| formula | case | functional | remark | a_iso(⁹¹Zr) [MHz] |
|---|---|---|---|---|
| monoclinic zirconia | Zrᵢ, charge +3, spin 1/2, about C1 symmetry, nucleus: Zr with 7 O at 2.03 to 2.38 Å and 1 Zr at 2.57 Å, part of the defect and with the most spin | r2SCAN on HSE06 geometries | hardly checked against measurements for such a metal; much of the isotropic part may be the PAW potential's error; the isotropic part is numerically unsure by about 3 MHz; the orbital term is left out, and may be large; the isotropic part lacks core polarization; in a test radical the isotropic part was over 25% off the all-electron value | 21.7 |